When the reaction SiH4(g) + H* → SiH3* + H2(g) (exchange with a surface group; the molecule's Si atom gives one of its own H atoms to the leaving group, and takes the surface's) at a surface Si atom on Si(001)-(2×1):H at an in-plane strain of −1.5% (in-plane supercell area 2.29 nm²) is calculated with HSE06-D3(BJ)//r²SCAN+rVV10 (remark: not checked against measurements), the pre-reaction adsorption energy, negative when bound is -0.28 eV, the overall reaction energy, from separated reactants to separated products is -0.28 eV, the reaction energy ΔE, separated reactants → adsorbed products (before desorption) is -0.33 eV and the energy needed to release the adsorbed product into the gas phase is 0.05 eV.
We ran r²SCAN+rVV10 on the reaction O-GaMe2* + NH3 → O-GaMe(NH2)* + CH4 (co-reactant's ligand exchange; following O-H* + GaMe3 → O-GaMe2* + CH4; the grafted Ga is bonded to one O and one OH of the surface) on α-cristobalite SiO2(101) surface with a single-silanol density of 4.9 nm⁻² (in-plane supercell area 1.63 nm²) (remark: not checked against measurements) and found that its pre-reaction adsorption energy, negative when bound is -1.01 eV, its overall reaction energy, from separated reactants to separated products is -0.34 eV, its reaction energy from separated reactants to separated products, best site found is -0.81 eV, its reaction energy ΔE, separated reactants → adsorbed products (before desorption) is -0.50 eV and its energy needed to release the adsorbed product into the gas phase is 0.16 eV.